DFT results

| Formula | Space group | System | Functional | Result | measured |
|---|---|---|---|---|---|
| Ru₃Ga | Fm-3m | - | r2SCAN | lowest optical phonon at the zone centre (negative if imaginary) 163.9 cm⁻¹ | - |
| LuPd2Ag | C2/m | - | PBEsol | density of states within about 0.4 eV of the Fermi level 0.388 states/eV per atom | - |
| VFe₃Se₄ | P-43m | - | PET-OMat-S (machine-learned potential) | elastic constant C11 28.40 GPa; elastic constant C12 8.70 GPa; elastic constant C44 -1.27 GPa | - |
| CsPS₃ | Immm | - | PBEsol | calculated smallest direct gap 1.814 eV | - |
| Nb₂B | R-3m | - | r2SCAN+rVV10+SOC | density of states within about 0.2 eV of the Fermi level 0.969 states/eV per atom | - |
| Na₂ZnGeTe₄ | I-4 | - | HISS+SOC | calculated smallest direct gap 2.244 eV; hole mass (harmonic mean over directions) 0.383 m_e | - |
| BaO | F-43m | - | RPA@r2SCAN | formation energy -2.7 eV per atom | BaO (NaCl type, Fm-3m): formation enthalpy = -553.5 kJ/mol (298 K) |
| TaPt₂SSe₅ | P3m1 | +1.6% biaxial strain in the (0001) plane, other dimensions held | r2SCAN+D3(BJ) | calculated band gap 0.0 eV | - |